Computed values

HfO₂(-111) (monoclinic phase, bare surface), ligand transfer O* + BF3 → O-BF2* + F*, which hands F to a top Hf atom (originally bonded to 6 O), A = 1.31 nm² per surface cell by RPBE//r2SCAN+rVV10 (remark: not checked against measurements; a higher saddle may lie on the way; the saddle covers only a later part of the step) => E_a from the adsorbed state 0.30 eV, saddle-point energy relative to the separated reactants -0.92 eV
otherwise H-passivated Si(001)-2×1 surface, reaction SiHCl3(g) → SiHCl2* + Cl* (dissociative adsorption; SiHCl2 goes to the C atom and Cl to the Si atom) at the two atoms of one dimer (bare Si and bare C), lateral cell area of 2.36 nm² by r2SCAN+rVV10 (remark: this method missed its lab check on barriers) => E_a from the adsorbed state 0.26 eV, ΔE_TS with reactants at infinite separation as reference -0.13 eV, backward reaction barrier 2.37 eV, max(E_j − E_i) over all states i and later states j of the reaction path 0.26 eV
amorphous TiO2 with 4.1 OH per nm², reaction O-H* + Ru(C6H6)(chd) → O-Ru(C6H6)(chd·H)* (Ru(C6H6)(chd) = (benzene)(1,3-cyclohexadiene)ruthenium), 1.46 nm² cell by r2SCAN+rVV10 (remark: this method missed its lab check on barriers; a lower path may exist; one patch of a glass that a learned potential made) => activation barrier relative to the adsorbed state 0.51 eV, ΔE‡ relative to the separated reactants -0.61 eV
clean GaAs(110), reaction N (adatom) + As (top layer) → N (top layer) + As (adatom) (an adatom's exchange into the top layer), 1.35 nm² cell by rev-vdW-DF2//r2SCAN+rVV10 (remark: not checked against measurements) => activation energy from an intermediate 1.13 eV, backward reaction barrier 1.22 eV
otherwise clean Si(001)-(2×1) with one As substituent in the nearest equivalent top site unbonded to the site, reaction H* + H* → H2(g) (recombinative desorption) at neighbouring atoms of two dimers in one row (Si-H and Si-H), lateral cell area of 2.36 nm² by r2SCAN+rVV10 (remark: this method missed its lab check on barriers; a bare dimer is flat rather than buckled in some state) => reaction barrier 2.28 eV, activation energy of the reverse reaction starting from the adsorbed products 0.14 eV
amorphous SiO₂ with a surface OH density of 4.1 nm⁻², reaction O-H* + InMe3 → O-InMe2* + CH4 (first ligand exchange), lateral cell size 1.45 nm² by HSE06-D3(BJ)//r2SCAN+rVV10 with a CCSD(T) cluster correction (remark: r2SCAN+rVV10 missed its lab check on barriers; one patch of a glass that a learned potential made) => activation energy E_a measured from the adsorbed state 0.34 eV, saddle-point energy relative to the reactant asymptote -0.49 eV, E_a,rev (from adsorbed products) 1.55 eV
otherwise H-covered Si(001)-2×1, reaction CH3* + H* → CH4(g) (recombinative desorption) at the two atoms of one dimer (Ge-CH3 and Ge-H), 2.36 nm² cell by ωB97M-V//r2SCAN+rVV10 (remark: r2SCAN+rVV10 missed its lab check on barriers) => reaction barrier 2.80 eV, activation energy of the reverse reaction starting from the adsorbed products 1.71 eV
β-Si₃N₄(0001) surface with 6.0 NH₂/nm² and 6.0 NH/nm², reaction N-H* + SiMe3(NHSiMe3) → N-SiMe2(NHSiMe3)* + CH4 (first ligand exchange), lateral cell size 1.50 nm² by r2SCAN+rVV10 (remark: this method missed its lab check on barriers) => activation energy E_a measured from the adsorbed state 2.35 eV, saddle-point energy relative to the reactant asymptote 1.73 eV, E_a,rev (from adsorbed products) 3.21 eV, maximum rise in energy from any state to a later one on the full reaction and desorption profile 2.35 eV
bare Ru(0001), reaction WF5* → WF4* + F* (further dissociation; following WF6 → WF5* + F*; the grafted W is bonded to three Ru of the surface), 1.01 nm² cell by r2SCAN+rVV10 (remark: not checked against measurements) => reaction barrier 0.22 eV, backward reaction barrier 0.39 eV, max(E_j − E_i) over all states i and later states j of the reaction path 0.22 eV
hydroxylated α-Al₂O₃ substrate, (0001) face, bridging OH site density 15.3 nm⁻², reaction O-H* + (O)2Hf(NEtMe)2* → (O)3Hf(NEtMe)* + HNEtMe (later ligand exchange; following O-H* + Hf(NEtMe)4 → O-Hf(NEtMe)3* + HNEtMe and then O-H* + O-Hf(NEtMe)3* → (O)2Hf(NEtMe)2* + HNEtMe; the grafted Hf is bonded to two O and one OH of the surface), lateral cell area of 1.37 nm² by ωB97M-V//r2SCAN+rVV10 (remark: r2SCAN+rVV10 missed its lab check on barriers) => reaction barrier 0.13 eV, activation energy of the reverse reaction starting from the adsorbed products 1.09 eV, maximum uphill energy along the full pathway through desorption, from any state to any later one 1.08 eV
GaAs(110) with OH on every surface Ga and H on every surface As, one per atom, reaction O-H* + SiMe3(NMe2) → O-SiMe3* + HNMe2 (first ligand exchange), lateral cell area of 1.35 nm² by rev-vdW-DF2//r2SCAN+rVV10 (remark: r2SCAN+rVV10 missed its lab check on barriers) => E_a from the adsorbed state 0.72 eV, ΔE_TS with reactants at infinite separation as reference 0.04 eV, activation energy of the reverse reaction starting from the adsorbed products 1.32 eV, maximum uphill energy along the full pathway through desorption, from any state to any later one 0.72 eV
GaN(0001), with OH on three in four of the top Ga atoms and H2O on the rest, reaction O-H* + Hf(NMe2)4 → O-Hf(NMe2)3* + HNMe2 (first ligand exchange), lateral cell area of 1.05 nm² by RPBE//r2SCAN+rVV10 (remark: r2SCAN+rVV10 missed its lab check on barriers; a barrierless path may exist; a lower path may exist; the polar slab has an unscreened field) => E_a from the adsorbed state 0.57 eV, ΔE_TS with reactants at infinite separation as reference 1.96 eV
amorphous SiCN:H dielectric whose H atomic fraction is 21% (represented by Si₄₆N₃₂C₂₆H₂₈), reaction Si-C + H2O → Si-OH + H-C of one molecule with one Si-C bond, 3 typical bonds, averaged by rev-vdW-DF2 on r2SCAN+rVV10 geometries (remark: barely checked against measurements; the glass is a bond-switching model; this glass's gap and easiest reactions may be those of defects; probably about 0.2 eV too low, to judge by coupled cluster on molecules; many such bonds gave no path; at some sites it includes the molecule's move from another atom, where it may react more easily) => E_act with respect to the molecule's most favorable state next to the bond 1.45 eV
amorphous InGaZnO₄ with 6.9 OH/nm², reaction O-Ti(OiPr)3* + H2O → O-Ti(OH)(OiPr)2* + iPrOH (co-reactant's ligand exchange; following O-H* + Ti(OiPr)4 → O-Ti(OiPr)3* + iPrOH; the grafted Ti is bonded to one O and one OH of the surface), lateral cell area of 1.16 nm² by ωB97M-V//r2SCAN+rVV10 (remark: r2SCAN+rVV10 missed its lab check on barriers; one patch of a glass that a learned potential made) => E_a from the adsorbed state 1.04 eV, ΔE_TS with reactants at infinite separation as reference 0.11 eV, activation energy of the reverse reaction starting from the adsorbed products 0.53 eV, maximum uphill energy along the full pathway through desorption, from any state to any later one 1.07 eV
otherwise clean GaP(001) with the (2×4) mixed-dimer reconstruction, reaction H* + H* → H2(g) (recombinative desorption) at the two atoms of one dimer (Ga-H and P-H), lateral cell area of 2.36 nm² by r2SCAN+rVV10 (remark: this method missed its lab check on barriers; a higher saddle may lie on the way; the surface rearranged as it relaxed) => reaction barrier 1.38 eV, activation energy of the reverse reaction starting from the adsorbed products 0.86 eV
amorphous Al2SiO5, reaction Al-O + HF → Al-F + H-O of one molecule with one Al-O bond, at one 1.72 Å bond picked for a low transition state, with the attacked Al bonded to 4 O, and the leaving O to 1 Si and 1 Al at an angle of 121° to the bond by r2SCAN on r2SCAN+rVV10 geometries (remark: barely checked against measurements; a learned potential made the glass; probably about 0.2 eV too low, to judge by coupled cluster on molecules; the search is unsure in glasses with a metal; next to no barrier is left with zero-point energy; the attacked bond doesn't fully break) => E_act with respect to the molecule's most favorable state next to the bond 0.02 eV
bare TiN(100) surface, reaction Hf(NEtMe)4 → Hf(NEtMe)3* + NEtMe* (dissociative adsorption), lateral cell area of 1.16 nm² by r2SCAN+rVV10 (remark: this method missed its lab check on barriers; crowded by its periodic images; its electronic state is in doubt) => E_a from the adsorbed state 1.04 eV, max(E_j − E_i) over all states i and later states j of the reaction path 1.04 eV
Si(001) 2×1 surface without co-adsorbates, reaction H* + H* → H2(g) (recombinative desorption) at the two atoms of one dimer (Si-H and Si-H), lateral cell area of 2.36 nm² by RPBE//r2SCAN+rVV10 (remark: r2SCAN+rVV10 missed its lab check on barriers) => reaction barrier 2.33 eV, activation energy of the reverse reaction starting from the adsorbed products 0.63 eV
α-AlF3(01-12) at its sixfold site, ligand transfer F* + AlCl(CH3)2 → Cl* + AlF(CH3)2, which hands Cl to a top Al atom (originally bonded to 6 F), 1.92 nm² cell by ωB97M-V//r2SCAN+rVV10 (remark: r2SCAN+rVV10 missed its lab check on barriers; a higher saddle may lie on the way; a lower path may exist) => E_a from the adsorbed state 1.24 eV, saddle-point energy relative to the separated reactants -0.93 eV, E_a,rev (from the adsorbed products) 1.76 eV, effective activation energy E_a,eff (largest uphill climb from any state to a later one, desorption included) 2.79 eV
clean (110) face of GaSb, reaction P (adatom) + Sb (top layer) → P (top layer) + Sb (adatom) (an adatom's exchange into the top layer), lateral cell area of 1.58 nm² by RPBE//r2SCAN+rVV10 (remark: not checked against measurements; a lower path may exist) => reaction barrier 0.72 eV, backward reaction barrier 0.94 eV
unpassivated monoclinic ZrO₂(-111) surface, reaction HfCl3* → HfCl2* + Cl* (further dissociation; following HfCl4 → HfCl3* + Cl*; the grafted Hf is bonded to two O of the surface), lateral cell area of 1.33 nm² by rev-vdW-DF2//r2SCAN+rVV10 (remark: not checked against measurements) => reaction barrier 0.73 eV, backward reaction barrier 0.13 eV
native oxide of molybdenum, modeled as amorphous MoO₃ with 4.1 OH per nm², reaction Hf(NO3)4 → Hf(NO3)3* + NO3*, slab cell with a surface area of 1.46 nm² by r2SCAN+rVV10 (remark: this method missed its lab check on barriers; a higher saddle may lie on the way; an unconfirmed saddle; one patch of a glass that a learned potential made) => activation barrier relative to the adsorbed state 1.46 eV, ΔE‡ relative to the separated reactants 0.20 eV
bare WC(0001), ending in W, etch step SF6(g) → 3 F (each on 1 W) + SF3 (near the surface, with no covalent bond to it), where the SF3 is held as a cation (SF6 breaking its S-F bond), 0.88 nm² cell by RPBE//r2SCAN+rVV10 (remark: not checked against measurements) => E_a from the adsorbed state 0.37 eV, saddle-point energy relative to the separated reactants 0.54 eV, backward reaction barrier 3.74 eV, largest cumulative energy rise between any state and a later one on the reaction pathway 0.54 eV
pristine tetragonal SrTiO₃(001) with TiO₂ termination, etch step *Ti + *OH + HBr(g) → *Ti-Br + H2O(g) (HBr turning OH into H2O, with its Br going to Ti; once the site has reacted with 1 HBr), A = 1.21 nm² per surface cell by rev-vdW-DF2//r2SCAN+rVV10 (remark: not checked against measurements; a barrierless path may exist; the reference surface relaxed to a lower form) => E_a from the adsorbed state 0.17 eV, saddle-point energy relative to the separated reactants -0.41 eV, E_a,rev (from the adsorbed products) 0.55 eV, effective activation energy E_a,eff (largest uphill climb from any state to a later one, desorption included) 0.73 eV
a-SiN:H with 20 at.% H (Si₄₄N₆₂H₂₆ model), reaction Si-H + CH3OH → Si-OCH3 + H2 of one molecule with one Si-H bond, at the bond giving the lowest saddle point located by r2SCAN+rVV10 (remark: barely checked against measurements; the glass is a bond-switching model; probably about 0.2 eV too low, to judge by coupled cluster on molecules) => E_act with respect to the molecule's most favorable state next to the bond 1.52 eV
hydroxylated hexagonal La₂O₃(0001) (10.0 OH nm⁻²), reaction O-Hf(NMe2)3* + H2O → O-Hf(NMe2)2(OH)* + HNMe2 (co-reactant's ligand exchange; following O-H* + Hf(NMe2)4 → O-Hf(NMe2)3* + HNMe2; the grafted Hf is bonded to one O and two OH of the surface), lateral cell area of 1.20 nm² by RPBE//r2SCAN+rVV10 (remark: r2SCAN+rVV10 missed its lab check on barriers; a higher saddle may lie on the way; the saddle covers only a later part of the step) => ΔE‡ (from the start of the path) 0.92 eV, ΔE_TS with reactants at infinite separation as reference 0.00 eV, activation energy of the reverse reaction starting from the adsorbed products 0.00 eV, maximum uphill energy along the full pathway through desorption, from any state to any later one 0.92 eV
Cl-covered Au(111) (0.9 Cl atoms per nm² on the terrace), etch step *AuCl2 + *Cl → AuCl3(g) (the Au is an adatom, and takes Cl from the terrace), A = 1.16 nm² per surface cell by rev-vdW-DF2//r2SCAN+rVV10 (remark: not checked against measurements; no saddle was found) => activation energy E_a 3.40 eV
otherwise H-covered Ge(110), reaction SiH3Cl(g) → SiH3* + Cl* (dissociative adsorption) at two bonded surface atoms (bare Ge and bare Ge), 1.36 nm² cell by RPBE//r2SCAN+rVV10 (remark: r2SCAN+rVV10 missed its lab check on barriers) => E_a from the adsorbed state 0.61 eV, ΔE_TS with reactants at infinite separation as reference 0.82 eV, backward reaction barrier 1.43 eV, max(E_j − E_i) over all states i and later states j of the reaction path 0.82 eV
H-passivated GaN(0001), reaction H* + H* → H2(g) (recombinative desorption) at two neighbouring top atoms (Sc-H and Ga-H), three-quarters of the surface atoms H-terminated, A = 1.05 nm² per cell by RPBE//r2SCAN+rVV10 (remark: r2SCAN+rVV10 missed its lab check on barriers) => reaction barrier 0.86 eV, activation energy of the reverse reaction starting from the adsorbed products 0.38 eV, maximum uphill energy along the full pathway through desorption, from any state to any later one 0.86 eV
bare CuO(111) surface, ligand transfer O* + NbF5 → O-NbF4* + F*, which hands F to a top Cu atom (originally bonded to 3 O), A = 1.39 nm² per surface cell by RPBE//r2SCAN+rVV10 (remark: not checked against measurements; a higher saddle may lie on the way; its electronic state is in doubt; r2SCAN+rVV10 distorts this crystal's cell) => E_a from the adsorbed state 0.76 eV, saddle-point energy relative to the separated reactants 0.17 eV, backward reaction barrier 0.31 eV
clean (110) face of GaSb, reaction Zn (adatom) + Ga (top layer) → Zn (top layer) + Ga (adatom) (an adatom's exchange into the top layer), lateral cell area of 1.58 nm² by HSE06-D3(BJ)//r2SCAN+rVV10 (remark: not checked against measurements) => reaction barrier 0.94 eV, backward reaction barrier 0.82 eV
unpassivated monoclinic WO₃(001) surface, reaction MoO2Cl2 → MoO2Cl* + Cl* (dissociative adsorption), lateral cell area of 1.08 nm² by rev-vdW-DF2//r2SCAN+rVV10 (remark: r2SCAN+rVV10 missed its lab check on barriers) => E_a from the adsorbed state 0.49 eV, ΔE_TS with reactants at infinite separation as reference -0.46 eV, backward reaction barrier 0.11 eV, max(E_j − E_i) over all states i and later states j of the reaction path 0.49 eV